Calculated properties

Formula	Case	Method	Remark	Result
Ni(100) (FM state) with H on one Ni site 5.2 Å deep	H in a side position in the vacancy, including vacancy formation	rev-vdW-DF2	-	height of H relative to the top atomic plane of the clean surface -3.75 Å; H displacement from the ideal lattice site 1.44 Å; nearest-neighbor H–Ni distance 1.76 Å; q_Bader(H) -0.14 e; magnetic moment change of the slab -1.1 μB; largest shift in a host atom's position 0.06 Å
hydrogen replacing one titanium atom 1.0 Å below the silicon-terminated (021) face of C49-TiSi₂	axes a < c < b, H sits at the side of the vacancy, whose formation is included	rev-vdW-DF2	the real surface would probably be partly covered by its own adatoms; metastable, as the impurity lies lower away from the site	height of H relative to the top atomic plane of the clean surface 0.20 Å; H displacement from the ideal lattice site 2.28 Å; nearest-neighbor H–Si distance 1.77 Å; nearest-neighbor H–Ti distance 1.95 Å; q_Bader(H) -0.44 e; largest shift in a host atom's position 0.16 Å
H substituting for one Nb atom in the first layer of the Nb(110) surface	H in a side position in the vacancy, including vacancy formation	rev-vdW-DF2	metastable, as the impurity lies lower away from the site	height of H relative to the top atomic plane of the clean surface -0.01 Å; H displacement from the ideal lattice site 1.50 Å; nearest-neighbor H–Nb distance 1.98 Å; q_Bader(H) -0.55 e; largest shift in a host atom's position 0.19 Å
H_W in WSi₂(112) (tetragonal, Si-terminated, site depth 5.1 Å)	H in a side position in the vacancy, including vacancy formation	rev-vdW-DF2	-	height of H relative to the top atomic plane of the clean surface -5.75 Å; H displacement from the ideal lattice site 1.22 Å; nearest-neighbor H–Si distance 1.55 Å; q_Bader(H) -0.60 e; largest shift in a host atom's position 0.22 Å
atomic hydrogen adsorbed on the aluminum-terminated (110) surface of Al₃Ti	H coverage 10.0 atoms/nm² (7 per cell), most weakly bound adatom at its most stable site, the rest staying adsorbed	rev-vdW-DF2	-	height of H relative to the top atomic plane of the clean surface 0.09 Å; nearest-neighbor H–Al distance 1.80 Å; nearest-neighbor H–Ti distance 1.90 Å; distance from H to its nearest H neighbor in the adlayer 2.61 Å; q_Bader(H) -0.79 e
transition state for H penetration into the W(100) surface	H coverage 1.2 atoms/nm², between the most stable surface site and the most stable subsurface site up to 2.15 Å deep	rev-vdW-DF2	-	height of H relative to the top atomic plane of the clean surface -1.13 Å; nearest-neighbor H–W distance 1.78 Å; q_Bader(H) -0.50 e
substitutional H at the Mo site 1.5 Å below the Si-terminated Mo₃Si(110) surface	H in a side position in the vacancy, including vacancy formation	rev-vdW-DF2	-	height of H relative to the top atomic plane of the clean surface -0.37 Å; H displacement from the ideal lattice site 1.66 Å; nearest-neighbor H–Mo distance 1.86 Å; q_Bader(H) -0.34 e; largest shift in a host atom's position 0.19 Å